Calculations on the (100) surface plane of orthorhombic Sr₂BeP₂ in Cmc2₁, no. 36 (d_slab = 3.9 Å) with HSE06 yield a valence band maximum below the vacuum level of 4.56 eV.
Calculations on the (010) surface plane of monoclinic Ba₃Zn₂P₄ in C2/m, no. 12 (d_slab = 4.3 Å) with HSE03 yield a valence band maximum below the vacuum level of 2.50 eV.
Calculations on the (001) surface plane of monoclinic Ba₂SnTe₃ in C2/c, no. 15 (d_slab = 4.5 Å) with r²SCAN yield a valence band maximum below the vacuum level of 3.98 eV.
With HISS, we obtain for the (100) surface of Cd5Se2Te3 in Imm2 (9.0 Å film) a valence band maximum below the vacuum level of 6.24 eV.
With r²SCAN, we obtain for the (110) surface plane of monoclinic Na₅Cl₄Br in C2/m, no. 12 (d_slab = 7.6 Å) a valence band maximum below the vacuum level of 6.66 eV.
With HISS, we obtain for the (101̄0) surface plane of rhombohedral MgCN₂ in R3̄m, no. 166 (d_slab = 5.6 Å) (remark: doubtful: the cells may differ in a second way, such as a distortion that only some of them made, so their differences needn't come from the stated change) a valence band maximum below the vacuum level of 6.37 eV.
Calculations on a nanosheet of rhombohedral MgBi₂Te₄ in R3̄m, no. 166 (1-layer-thick film) with GAM yield a valence band maximum below the vacuum level of 5.01 eV.
With rev-vdW-DF2, we obtain for a nanosheet of trigonal SnO₂ in P3̄m1, no. 164 (layer count 3) a valence band maximum below the vacuum level of 8.45 eV. In experiments on SnO2 (P42/mnm), the ionisation energy is 8.6 eV.
Calculations on the (001) surface plane of orthorhombic RbMnO₄ in Pnma, no. 62 (d_slab = 11.4 Å) with optPBE-vdW yield a valence band maximum below the vacuum level of 7.56 eV.
Calculations on the (110) surface plane of tetragonal Al₂CS in I4̄2d, no. 122 (d_slab = 10.6 Å) with HISS yield a valence band maximum below the vacuum level of 5.98 eV.
Calculations on the (112̄0) surface plane of trigonal Ce₂N₂Se in P3̄m1, no. 164 (d_slab = 7.8 Å) with PBEsol yield a valence band maximum below the vacuum level of 4.23 eV.
With r²SCAN, we obtain for the (010) surface plane of monoclinic Bi₂InS₄Cl in C2/m, no. 12 (d_slab = 3.9 Å) a valence band maximum below the vacuum level of 6.73 eV.
With LDA, we obtain for the (112̄0) surface plane of trigonal Ti₂SnO₆ in P3̄1m, no. 162 (d_slab = 10.0 Å) a valence band maximum below the vacuum level of 7.69 eV.
With r2SCAN+D3(BJ)-ATM+SOC, we obtain for the (110) surface of BiAsSe in Pnma (5.2 Å film) a valence band maximum below the vacuum level of 4.48 eV.
Calculations on the (010) surface plane of monoclinic Ba₂BiSbO₆ (d_slab = 9.0 Å) with LDA yield a valence band maximum below the vacuum level of 4.99 eV.
Calculations on a neutral Po vacancy in a sheet of RhPoBr (36-atom cell) with LDA (remark: doubtful) yield a valence band maximum below the vacuum level of 4.98 eV.